Computed values

Si(001)–Si4O5N2 interface, N atom (bonded to 3 Si at 1.70 to 1.73 Å; 6.1 Å from the defect's centre; 1.9 Å into the amorphous Si4O5N2 from the interface) at a Si vacancy (charge -1; spin moment 1 μB; 1.8 Å into the Si from the interface) in a stack; HSE06 ΔSCF (remark: atoms' shifts narrowly missed their lab check; one small model of the interface; the mean of any spin-split line); core-level N 1s binding-energy shift (relative to the mean line inside the amorphous Si4O5N2 without the defect): -0.99 eV
symmetric Σ5 [001] tilt grain boundary on the (310) plane of CsCl-type RuAl containing Co in place of Al, solute concentration per unit boundary area: 3.55 nm⁻²; r2SCAN; shortest Co-Al distance: 2.40 Å; shortest Co-Ru distance: 2.51 Å; shortest Co-Co distance: 2.98 Å; Bader charge of the Co solute: -0.14 e; expansion normal to the boundary, relative to the clean one: -0.09 Å; magnetic moment of the Co solute: 1.89 μB
gas-phase dissociative ionization e⁻ + SnH2(OMe)2 → SnH2(OMe) + OCH3⁺ (rearranged) + 2 e⁻; CCSD(T)//ωB97X-D3(BJ) (remark: not checked against measurements); thermochemical threshold energy at 0 K: 10.62 eV
C2H2 adsorbed on monolayer MoS2 (freestanding), molecularly adsorbed at 0.72 per nm²; HSE06-D3//r²SCAN+rVV10 (remark: not checked against measurements); adsorption energy (negative if bound): -0.23 eV
gaseous HfCl2(NH3), name: amminedichlorohafnium; B2GP-PLYP-D3(BJ)//ωB97X-D3(BJ); electronic energy of the triplet relative to the singlet: 0.22 eV
F⁻ + CFCl2⁺ ion-pair channel of gas-phase CF2Cl2 under electron impact; B2GP-PLYP-D3(BJ)//ωB97X-D3(BJ) (remark: not checked against measurements); thermochemical threshold energy at 0 K: 9.60 eV
Al7ScN8 (#8), H_N, ordered alloy, 4b site with 3 Al and 1 Sc nearest neighbors at an average distance of 1.91 Å, chemical potentials set to those of the pure elements; HSE06 (remark: not checked against measurements); formation energy with Fermi level in mid gap: 4.05 eV; most stable charge with Fermi level in mid gap: 2 e; formation energy with Fermi level at valence band top (charge +2): -1.32 eV; formation energy with Fermi level at valence band top (charge +1): 1.57 eV; formation energy with Fermi level at valence band top (charge 0): 4.63 eV; formation energy with Fermi level at valence band top (charge -1): 8.77 eV
alpha-quartz SiO2, Zn_Si, charge -1, spin 1/2, about C2 symmetry, nucleus: O with 2 Si at 1.60 to 1.62 Å, 2.59 Å from the atom with the most spin, mean of 2 alike; HSE06; principal ¹⁷O hyperfine value (smallest in size): -3.51 MHz; principal ¹⁷O hyperfine value (middle in size): -3.59 MHz; principal ¹⁷O hyperfine value (largest in size): -9.22 MHz; core-polarization part of the isotropic ¹⁷O hyperfine coupling: 1.41 MHz
hexagonal La2O3 (#164), Ti_La; r²SCAN with HSE06 band edges (remark: less sure for a partly filled d or f shell; r2SCAN misplaces the host's 4f levels; a charge may not be stable; the host's gap may be too narrow; this method missed its lab check); transition level above valence band (0/-1): 4.59 eV; transition level below conduction band (0/-1): 0.70 eV; transition level above valence band (-1/-2): 4.81 eV; transition level below conduction band (-1/-2): 0.47 eV
WOCl4* + Si* → WOCl3* + SiCl* step on the (110) surface of W; optB88-vdW//rev-vdW-DF2 (remark: this method puts whole depositions too far uphill); reaction energy (each species adsorbed separately): -0.57 eV
Ru(EtCp)(dmpd) adsorbed on Ru(0001) precovered with 3.8 NH per nm², 1.59 nm² cell, dmpd: 2,4-dimethylpentadienyl; rev-vdW-DF2; shortest bond from adsorbate C to surface Ru: 2.36 Å; shortest bond from adsorbate H to surface Ru: 1.94 Å; longest Ru-C bond length within the adsorbate: 2.28 Å; longest C-C bond length within the adsorbate: 1.53 Å; C-H bond length within the adsorbate: 1.15 Å
amorphous Si3N4 surface with 4.3 NH2 nm⁻² and 4.3 NH nm⁻², reaction N-H* + Hf(NMe2)4 → N-Hf(NMe2)3* + HNMe2 (Hf(NMe2)4 = tetrakis(dimethylamido)hafnium) at a full inhibitor layer of 2,2,6,6-tetramethyl-3,5-heptanedione (enol) (bound by Hthd + NH2* → C11H19O2* + NH3; 1.7 per nm²), less one molecule per cell,, surface cell area 1.16 nm², p = 10 Pa; transition-state theory on rev-vdW-DF2//r²SCAN+rVV10 (remark: not checked against measurements; its edge-sharing tetrahedra may be unusually reactive; one patch of a glass that a learned potential made; the reference layer relaxed to a lower form; the slab has a lower form; with estimated vibrations); log10 of the net rate per site in s⁻¹, ignoring competing reactions (150 °C): -11.6; log10 of the net rate per site in s⁻¹, ignoring competing reactions (250 °C): -10.9; log10 of the net rate per site in s⁻¹, ignoring competing reactions (350 °C): -10.4